First-principles data

VW5Mo6 intermetallic (Immm), neutral Mo-site vacancy (next to 1 V and 7 W), supercell size: 24 atoms | r²SCAN | N(E) within ~0.4 eV of EF: 0.526 states/eV per atom
Sc6Zr2Ag intermetallic, film with its surfaces parallel to the (10-10) planes, slab thickness of about 15 Å, surface indexed in the ordered cell | r²SCAN | N(E) within ~0.2 eV of EF: 1.367 states/eV per atom
HfZrAg intermetallic (I4mm), (1 1 0) facet, 11.3 Å thick film | HISS | theoretical energy band gap: 0.00 eV
La5Ga4Al intermetallic (P4/mmm), (1 0 1) facet, 10.9 Å thick film | vdW-DF2 | N(E) within ~0.2 eV of EF: 0.864 states/eV per atom
Au5Ag4Zn4 intermetallic (I4/m), (1 1 0) facet, 7.1 Å thick film | GGA-PBEsol (remark: doubtful) | N(E) within ~0.2 eV of EF: 0.277 states/eV per atom
SrRh6SiAs3 (P-6m2), neutral native Rh interstitial, supercell size: 33 atoms | AM05 | N(E) within ~0.4 eV of EF: 0.436 states/eV per atom
Ti8AlC4 (titanium aluminum carbide) (C2/m), neutral native C interstitial, vs. pure elements, 26 atoms/cell | r²SCAN+D3(BJ) (remark: doubtful: it includes the strain energy of another functional's geometry) | energy of formation: -1.01 eV
AsS2 (P21), Ru substituting for S (site 8 of 8), 1 in 16 | M06-2X | cell spin magnetic moment: 2 Bohr magnetons | largest atomic spin magnetic moment: 0.943 Bohr magnetons
Pd7InSb2As2 (C2/m), Ga at the As position, substitution level 1/8 | GGA-PBEsol | N(E) within ~0.4 eV of EF: 0.386 states/eV per atom
LaCO (C2/m), (0 1 0) facet, 5.9 Å thick film | PET-OMAD-S (machine-learned potential) | surface energy: 0.70 J/m^2
CoAl5 intermetallic (P-3m1) | HSE | magnetic moment: 0.19 μB/atom
KTl2TaSe4 (potassium thallium tantalum selenide) (I-42m) | GGA-PBEsol | one-third of the trace of the high-frequency dielectric tensor: 6.933 | polarization-averaged long-wavelength refractive index: 2.633
NiPt intermetallic (P3m1), (11-20) facet, 6.7 Å thick film | GGA-PBEsol | surface energy: 2.36 J/m^2
FeZn2 intermetallic (I4/mmm), (1 1 0) facet, 7.3 Å thick film | GGA-PBEsol | theoretical energy band gap: 0.00 eV
Sc3Pd2Zn3 intermetallic (P-62m), (10-10) facet, 6.0 Å thick film | GGA-PBEsol | work function φ: 3.56 eV
MgSc3In2, (110) film, about 8 Å thick, with Al for the outermost In | GGA-PBEsol | N(E) within ~0.2 eV of EF: 1.282 states/eV per atom
Cd2Zn2S3Te (R3m) | GGA-PBEsol | enthalpy of formation: -0.57 eV atom⁻¹
BaPd2SnSb (P21/m), (010) surface, 9.3 Å film | r²SCAN+SOC | work function φ: 3.83 eV
B2 CoFe | rVV10 | N(E) within ~0.4 eV of EF: 0.891 states/eV per atom | spin polarisation in the vicinity of the Fermi level: -65.87 % | largest atomic spin magnetic moment: 2.729 Bohr magnetons; vs lab value: ordered moment = 2.9 μB (for Fe)
SrAg2SbAs (P4/nmm), (100) surface, 11.5 Å film | HSE | theoretical energy band gap: 0.00 eV
SrAg2GaSn (Imm2) | r²SCAN+SOC | N(E) within ~0.4 eV of EF: 0.398 states/eV per atom
L10 manganese aluminum, Sc at the Al position, substitution level 1/16 | r²SCAN | N(E) within ~0.4 eV of EF: 0.560 states/eV per atom | spin polarisation in the vicinity of the Fermi level: -40.93 % | cell spin magnetic moment: 42.62 Bohr magnetons | largest atomic spin magnetic moment: 2.887 Bohr magnetons
Cd4HgZnTe6 (Cm), neutral Te vacancy (site 4 of 6), 36-atom cell, from the pure elements | r²SCAN+rVV10 (remark: doubtful: it includes the strain energy of another functional's geometry) | energy of formation: 2.13 eV
Bi3Te2Se2 (C2/m), (1 1 0) facet, 12.5 Å thick film | HSE | N(E) within ~0.2 eV of EF: 0.273 states/eV per atom